Simulation summary

At the GFN1-xTB (tight binding) level, a neutral Ti vacancy (VTi) in TiMoS4 (No. 187) (24-atom simulation cell) (remark: doubtful: it relaxed to a cell whose proportions differ from the given one's by over 8%) shows a DOS within ~0.4 eV of EF of 0.177 states/eV per atom.
At the WC level, TiRuO4 (No. 65) shows a DOS within ~0.4 eV of EF of 0.554 states/eV per atom, a spin polarization near EF of -33.45 % and a highest spin magnetic moment among all atomic sites of 0.725 μ_B.
According to PBE, TaNb3C4 (No. 221) has a DOS within ~0.4 eV of EF of 0.362 states/eV per atom.
According to rVV10, W2TiMoSi8 (P-1) has a DOS within ~0.4 eV of EF of 0.286 states/eV per atom.